1. CdZn3SnO6 (space group R3m), neutral Cd-on-Zn antisite (site 3 of 3), 33-atom cell, from the pure elements: AM05 (remark: doubtful: it includes the strain energy of another functional's geometry) formation energy 0.5 eV
2. GaAl3N4 (space group P21), In substituting for Ga, 1 in 4: PET-OMAD-S+D3(BJ) (machine-learned potential) energy of substitution 1.6 eV
3. (100)-oriented tetragonal gadolinium cobalt silicide GdCoSi3 surface (space group I4mm), 4.0-Å-thick slab: r2SCAN meta-GGA net magnetic moment μ 1.7 μ_B/atom
4. RhSeI (space group P21/m): DFT-LDA (remark: doubtful: it relaxed to a cell whose proportions differ from the given one's by over 8%) electron effective mass m* 0.28 m_0
5. tetragonal NbRh5In4 intermetallic (space group P4/mmm), (101) surface, 11.9-Å-thick slab: HISS work function 3.8 eV
6. cubic nickel gold sulfide Ni4AuS8 (space group F-43m), neutral S-site vacancy (3-fold site), supercell of 26 atoms: r2SCAN meta-GGA mean radial displacement of the defect's first coordination shell (positive outward) 0.089 Å, largest displacement of a host atom 0.128 Å
7. (110)-oriented tetragonal SrHN surface (space group I4mm), 15.9-Å-thick slab: HISS (remark: doubtful: it includes the strain energy of another functional's geometry) surface energy per unit area 0.2 J/m²
8. tetragonal ScHfCu intermetallic (space group P4/nmm), (100) surface, 7.8-Å-thick slab: N12 surface energy per unit area 1.9 J/m²
9. cubic ZrRuCoGa intermetallic (space group F-43m), (110) surface, 10.8-Å-thick slab: r2SCAN meta-GGA D(E) averaged from about 0.2 eV below to about 0.2 eV above EF 0.530 states/eV per atom
10. (100)-oriented tetragonal radium cadmium phosphide RaCd2P2 surface (space group I4/mmm), 8.5-Å-thick slab: HSE06 hybrid DFT surface energy per unit area 0.7 J/m²
11. monoclinic Bi3Sb2Se (space group C2/m): DFT (PBEsol) θD from elastic constants 141.3 K
12. (001)-oriented monoclinic titanium selenide Ti2Se surface (space group C2/m), 9.1-Å-thick slab: HISS D(E) averaged from about 0.2 eV below to about 0.2 eV above EF 0.410 states/eV per atom